[r2SCAN] amorphous InGaZnO4 with a low mass density of 5.24 g cm⁻³, O atom (bonded to 1 In, 1 Ga and 1 Zn; 2.68 Å from the defect) at an O vacancy (charge +2; the missing O was bonded to 1 In and 2 Ga; nearest metals Ga at 1.9 Å, Ga at 2.2 Å, In at 2.7 Å, Ga at 3.2 Å and Zn at 3.5 Å) (remark: not checked against measurements; a learned potential made the glass; without the cell's charged background, about 0.2 eV higher per unit of positive charge; with the core hole its sign may differ): initial-state ΔBE(O 1s) vs. the O mean in the defect-free film = 0.25 eV, initial-state ΔBE(O 1s) vs. the same atom without the defect = 0.12 eV